Simulation summary

With DFT-r2SCAN, we obtain for Li2 O3 Ta1 [C2/m] a ΔH_f of -2.61 eV per atom.
With DFT-PBEsol, we obtain for a bromine-for-selenium substitution in Cu2 Hg1 Se2 Sn1 Te2 [C2] (1 in 8) an energy of substitution of 0.15 eV.
Calculations on a neutral calcium antisite on the indium site in double perovskite Ca2OsInO6 (40-atom cell, from the pure elements) with DFT-HSE06 (remark: not the ground state; doubtful: it includes the strain energy of another functional's geometry) yield a defect formation energy of -1.90 eV.
Calculations on a neutral selenium vacancy in Mn1 Rb1 Se2 [I-4m2] (36-atom cell, from the pure elements) with DFT-PBEsol yield a defect formation energy of 1.45 eV.